Computed values

Calculations on AgTe (Pnma) with r²SCAN+rVV10 yield an electron effective mass mn* (density of states) of 0.28 m_e, a Nc at 300 K of 3.7e+18 per cm³, an energy separation to the next conduction band of 0.40 eV, a hole effective mass mh* of 1.1 m_e, a hole DOS mass mdh of 2.1 m_e and an effective valence band density of states (300 K) of 7.8e+19 per cm³.
Calculations on BaFe2O14P4 (P-1, no. 2) with r²SCAN+U yield an elastic stiffness C44 of 41.2 GPa, an elastic stiffness C55 of 35.1 GPa, an elastic stiffness C66 of 48.2 GPa, an elastic stiffness C14 of -1.7 GPa, an elastic stiffness C15 of 9.2 GPa and an elastic stiffness C16 of 3.0 GPa.
Calculations on thulium trinitrate (P21/c, no. 14) with r²SCAN+rVV10 yield an elastic stiffness C11 of 53.6 GPa, an elastic stiffness C12 of 21.2 GPa, an elastic stiffness C13 of 14.5 GPa, an elastic stiffness C22 of 105 GPa, an elastic stiffness C23 of 5.8 GPa and an elastic stiffness C33 of 48.2 GPa.
Calculations on Br5Na2Pu (Cmcm, no. 63) with r²SCAN+U yield a site-resolved magnetic moment (Pu) of 4.79 Bohr magnetons.